## Pd3InSn2 (P-6m2), at 3 GPa
r²SCAN results
density of states within about 0.2 eV of the Fermi level: 0.441 states/eV per atom

## trigonal Co₄NiCu₅ (P3m1)
r²SCAN results
density of states within about 0.2 eV of the Fermi level: 0.581 states/eV per atom
spin polarisation near the Fermi level: -50.26 %
largest spin moment on one atom: 1.975 μB

## orthorhombic Hf₂TaVGe₂ (Immm)
MN15-L results
density of states within about 0.2 eV of the Fermi level: 0.426 states/eV per atom

## hexagonal Nb₄B₂GeSe (P-6m2)
GGA-PBEsol results
density of states within about 0.2 eV of the Fermi level: 0.349 states/eV per atom

## orthorhombic RuCoPtPd (Pmmm)
r²SCAN-L results
density of states within about 0.2 eV of the Fermi level: 1.192 states/eV per atom
mean Fermi velocity: 3.221 10⁵ m/s
spin polarisation near the Fermi level: -18.93 %
largest spin moment on one atom: 1.956 μB

## hexagonal HfNi₇ (P-6m2)
rVV10 results
density of states within about 0.2 eV of the Fermi level: 1.591 states/eV per atom
spin polarisation near the Fermi level: -38.20 %
largest spin moment on one atom: 0.248 μB

## rhombohedral RuZrNbN₂ (R3m), -3% strain along [0001], no Poisson relaxation
rSCAN results
density of states within about 0.2 eV of the Fermi level: 0.571 states/eV per atom

## TiTa5NiPt (Pmm2)
r²SCAN results
density of states within about 0.2 eV of the Fermi level: 0.632 states/eV per atom

## NbW2S5Te (Cm), -1.5% biaxial strain in the (010) plane
rev-vdW-DF2 results
density of states within about 0.2 eV of the Fermi level: 0.397 states/eV per atom
energy relative to the unstrained cell: 3.853 meV/atom
mean in-plane stress, positive in tension: -1.983 GPa

## PbInAsSe (R3m), on the lattice of CdInAsSe
TASK results
density of states within about 0.2 eV of the Fermi level: 0.077 states/eV per atom

## tetragonal Ca₂NiAu₃Ga₄ (P-4m2), under biaxial strain of +3.6% in the (100) plane, other dimensions fixed
HISS results
density of states within about 0.2 eV of the Fermi level: 0.342 states/eV per atom
mean in-plane stress, positive in tension: 5.544 GPa

## MnTe (P4/nmm), on the lattice of CoTe
HSE results
density of states within about 0.2 eV of the Fermi level: 0.440 states/eV per atom
spin polarisation near the Fermi level: -27.07 %
largest spin moment on one atom: 4.014 μB
experiment: unstrained MnTe (NiAs type, P63/mmc): ordered moment = 5 μB (for Mn)

## cubic Cr₆InP (Pm-3), keeping the Cr₆AlP lattice
MS1 results
density of states within about 0.2 eV of the Fermi level: 0.658 states/eV per atom

## orthorhombic CuSbSe (Pmn2₁)
r²SCAN-L results
density of states within about 0.2 eV of the Fermi level: 0.350 states/eV per atom

## monoclinic SrNiCuAu (Pm), -0.5% equibiaxial strain in (100)
LDA results
density of states within about 0.2 eV of the Fermi level: 0.445 states/eV per atom
energy relative to the unstrained cell: 0.388 meV/atom
mean in-plane stress, positive in tension: -0.663 GPa

## LiAgHgTaTe4 (P222)
GAM results
density of states within about 0.2 eV of the Fermi level: 0.237 states/eV per atom

## orthorhombic TaW₃ (Immm), -3% equibiaxial strain in (100)
LAK results
density of states within about 0.2 eV of the Fermi level: 0.350 states/eV per atom
mean Fermi velocity: 7.917 10⁵ m/s

## trigonal MnTaNb (P3m1), keeping the TiTaNb lattice
MS1 results
density of states within about 0.2 eV of the Fermi level: 0.846 states/eV per atom
mean Fermi velocity: 4.168 10⁵ m/s

## Nb3V2W3 (Immm)
HISS results
density of states within about 0.2 eV of the Fermi level: 0.627 states/eV per atom

## Mo2N (P-31m)
r²SCAN results
density of states within about 0.2 eV of the Fermi level: 0.626 states/eV per atom
shear modulus (Hill average): 126.3 GPa
Young's modulus (Hill average): 334.0 GPa
elastic constant C11: 474.5 GPa
elastic constant C12: 169.6 GPa
elastic constant C13: 283.8 GPa
experiment: Mo2N (fcc, Fm-3m): Young's modulus = 401 GPa (film, nanoindentation)

## tetragonal Rb₂NbBr₂I₄ (I4/mmm)
vdW-DF3-opt2 results
density of states within about 0.2 eV of the Fermi level: 0.942 states/eV per atom

## trigonal Fe₅Si (P-3m1), -0.5% equibiaxial strain in (0001)
LDA results
density of states within about 0.2 eV of the Fermi level: 1.065 states/eV per atom
spin polarisation near the Fermi level: 21.55 %
largest spin moment on one atom: 2.256 μB

## cubic Cu₃Ge (copper germanide) (Pm-3m), [001], [110] shear strain component = +2.25%
r²SCAN results
density of states within about 0.2 eV of the Fermi level: 0.296 states/eV per atom
mean Fermi velocity: 10.32 10⁵ m/s
energy relative to the unstrained cell: 1.376 meV/atom
shear stress: 1.563 GPa

## PtPd3Co4 (I4/mmm)
vdW-DF-cx results
density of states within about 0.2 eV of the Fermi level: 1.199 states/eV per atom
spin polarisation near the Fermi level: -76.08 %
largest spin moment on one atom: 1.816 μB

## orthorhombic NdGeSi (Cmcm)
GGA-PBEsol results
density of states within about 0.2 eV of the Fermi level: 2.177 states/eV per atom
spin polarisation near the Fermi level: 64.44 %
largest spin moment on one atom: 3.108 μB

## hexagonal Cu₃Ni (P6₃/mmc)
MS-PBEl results
density of states within about 0.2 eV of the Fermi level: 0.494 states/eV per atom

## L12 Fe₃Pt
PBEsol+SOC results
density of states within about 0.2 eV of the Fermi level: 1.104 states/eV per atom
largest spin moment on one atom: 2.615 μB
largest orbital moment on one atom, in size: 0.081 μB
energy relative to the P2/m structure: -20.55 meV/atom
experiment: ordered moment = 2.7 μB (ordered fcc, for Fe)

## tetragonal Ta₅W₃ (P4/mmm), -1.6% strain applied along the [001] axis
TASK results
density of states within about 0.2 eV of the Fermi level: 0.815 states/eV per atom

## cubic Ti₃Ru (Fm-3m)
GGA-PBEsol results
density of states within about 0.2 eV of the Fermi level: 1.535 states/eV per atom
mean Fermi velocity: 3.048 10⁵ m/s
spin polarisation near the Fermi level: -11.71 %
largest spin moment on one atom: 0.742 μB
energy relative to the Immm structure: 114.9 meV/atom

## tetragonal BaIn₆Si₂ (P4/mmm), keeping the BaIn₆Al₂ lattice
HSE results
density of states within about 0.2 eV of the Fermi level: 0.461 states/eV per atom

## TiTaNb3 (Fmm2)
r²SCAN results
density of states within about 0.2 eV of the Fermi level: 1.501 states/eV per atom

## TiVInC (P63mc)
MVS results
density of states within about 0.2 eV of the Fermi level: 0.586 states/eV per atom